DFT results

When a neutral nitrogen vacancy in tetragonal La2YGaN [P4/mmm, no. 123] (30-atom cell) is calculated with DFT-LDA, the density of electronic states g(E) within roughly 0.4 eV on either side of the Fermi level is 0.652 states/eV per atom.
When As substituting for S (site 2 of 5) in Nb2W2S5Se3 [Pm] (1 in 10) is calculated with r²SCAN+D3(BJ), the density of electronic states g(E) within roughly 0.4 eV on either side of the Fermi level is 0.483 states/eV per atom.
When a neutral niobium vacancy (site 1 of 2) in trigonal PtTiNb2S8 [P3m1, no. 156] (36-atom cell) is calculated with DFT-LDA, the density of electronic states g(E) within roughly 0.4 eV on either side of the Fermi level is 0.419 states/eV per atom.
We ran DFT (PBEsol) on germanium incorporated on the silicon sublattice (8-fold site) in tetragonal UFe5Si3 [P4/mmm, no. 123] (1 in 12) (remark: doubtful) and found that its density of electronic states g(E) within roughly 0.4 eV on either side of the Fermi level is 1.064 states/eV per atom, its electron spin polarization in an energy window around E_F is -31.44 %, its net spin magnetisation per cell is 11.35 Bohr magnetons and its highest spin moment of any atom is 2.331 Bohr magnetons.
When palladium incorporated on the aluminum sublattice (site 2 of 2) in D022 tantalum trialuminide (1 in 27) is calculated with TM, the density of electronic states g(E) within roughly 0.4 eV on either side of the Fermi level is 0.274 states/eV per atom.
We ran HSE03 on platinum incorporated on the palladium sublattice (site 1 of 4) in tetragonal NbPd9Ag2 [P4/mmm, no. 123] (1 in 18) and found that its density of electronic states g(E) within roughly 0.4 eV on either side of the Fermi level is 0.584 states/eV per atom.
When tetragonal CuO (copper(II) oxide) [P42/mmc, no. 131] (under +1.5% of biaxial strain in the (001) plane) is calculated with DFT (PBEsol), the density of electronic states g(E) within roughly 0.4 eV on either side of the Fermi level is 0.563 states/eV per atom.
When neutral antisite titanium on the rhodium sublattice (site 2 of 3) in tetragonal ScTi4Rh5 [P4/mmm, no. 123] (40-atom cell) is calculated with r²SCAN-L, the density of electronic states g(E) within roughly 0.4 eV on either side of the Fermi level is 0.989 states/eV per atom.
We ran optPBE-vdW on D022 niobium trialuminide [I4/mmm, no. 139] and found that its density of electronic states g(E) within roughly 0.4 eV on either side of the Fermi level is 0.184 states/eV per atom.
When iridium incorporated on the ruthenium sublattice in rhombohedral Sc4RuZnGa2 [R-3m, no. 166] (1 in 4) is calculated with HSE06 hybrid DFT, the density of electronic states g(E) within roughly 0.4 eV on either side of the Fermi level is 0.349 states/eV per atom.
When sulfur incorporated on the selenium sublattice (site 1 of 2) in rhombohedral Pd3Se4 [R-3m, no. 166] (1 in 16) is calculated with rev-vdW-DF2, the density of electronic states g(E) within roughly 0.4 eV on either side of the Fermi level is 0.399 states/eV per atom.
We ran DFT (PBEsol) on tantalum incorporated on the yttrium sublattice (next to 4 P) in monoclinic Y4AsP2 [P21/m, no. 11] (1 in 16) and found that its density of electronic states g(E) within roughly 0.4 eV on either side of the Fermi level is 0.620 states/eV per atom.